Computed values

| formula | case | functional | remark | result |
|---|---|---|---|---|
| 4H-SiC | mercury-for-silicon substitution, 4H polytype, charge -1, spin 1/2, on the hexagonal site of Si, about C1 symmetry, nucleus: C with 3 Si at 1.82 to 1.85 Å and 1 Hg at 2.17 Å, 3.51 Å from the atom with the most spin | HSE06 hybrid DFT | - | A_iso(¹³C) 16.7 MHz; ¹³C anisotropic hyperfine parameter b (A∥ = a + 2b) 18.5 MHz; spin density integrated over the atom's Voronoi cell 0.184 electrons; s contribution to the site's PAW-sphere spin magnetisation 0.006 electrons; atomic p spin population ρ_p (PAW sphere) 0.104 electrons |
| cubic diamond (C) | aluminum-vacancy complex, charge -2, spin 1/2, about C2h symmetry, nucleus: C with 4 C at 1.54 to 1.55 Å, 2.47 Å from the atom with the most spin, mean of 4 alike | r²SCAN on HSE06 geometries | in a test radical the isotropic part was over 25% off the all-electron value | A_iso(¹³C) 9.08 MHz; ¹³C anisotropic hyperfine parameter b (A∥ = a + 2b) 1.63 MHz |